Calculated properties

[transition-state theory on optB88-vdW//r²SCAN+rVV10] F-terminated amorphous HfO2 (6.7 F nm⁻²), HfCl4 adsorbed, supercell area of 1.19 nm² (remark: not checked against measurements; includes a rearrangement of the surface; one patch of a glass that a learned potential made; the slab has a lower form): Arrhenius activation energy of molecular desorption at 250 °C = 1.53 eV, log10 of the rate coefficient for molecular desorption in s⁻¹ at 150 °C = -0.6, log10 of the rate coefficient for molecular desorption in s⁻¹ at 250 °C = 2.9, log10 of the rate coefficient for molecular desorption in s⁻¹ at 350 °C = 5.2, log10 of the rate coefficient for molecular desorption in s⁻¹ at 450 °C = 6.9